First-principles data

At the optB88-vdW//r2SCAN+rVV10 level, (cyclopentadienyl)tris(dimethylamido)hafnium adsorbed on a full inhibitor layer of CF3COOH (bound by CF3COOH + OH* → C2O2F3* + H2O; 3.4 per nm²), less one molecule per cell, on OH-terminated amorphous SiO2 (4.1 OH nm⁻²) (in-plane cell area 1.45 nm²) (remark: not checked against measurements; one patch of a glass that a learned potential made; the slab has a lower form) shows an energy change on adsorption of the intact molecule (negative if bound) of -1.10 eV.